{"formula": "orthorhombic Ga3AlAs4", "sg": "Pmm2, No. 25", "case": "+2% axial strain in the [100] direction", "xc": "PBEsol", "cell parameter a [angstrom]": 4.090, "cell length b [angstrom]": 8.021, "cell length c [angstrom]": 5.603, "mass per unit volume [g cm⁻³]": 4.840, "mean nearest-neighbor separation [angstrom]": 2.454, "minimum first-shell distance around As [angstrom]": 2.451}
{"formula": "CsCl-type RbI", "case": "under biaxial strain of +1% in the (001) plane", "xc": "PBE", "calculated min. direct gap [eV]": 3.482, "expt.": "unstrained RbI (rocksalt, Fm-3m): band gap = 6.1 eV"}
{"formula": "cubic MnAu", "sg": "Pm-3m, No. 221", "xc": "PBE", "near-Fermi-level density of states (DOS, window half-width ≈ 0.4 eV) [states/eV per atom]": 0.559, "max. atomic spin moment ms [Bohr magnetons]": 4.131, "expt.": "MnAu (phase not stated): ordered moment = 4.6 μB (for Mn, neutron diffraction)"}
{"formula": "RbCuAlN2", "sg": "P-4m2", "case": "+1% biaxial strain in the (001) plane", "xc": "PBEsol", "cell volume per atom [Å3/atom]": 17}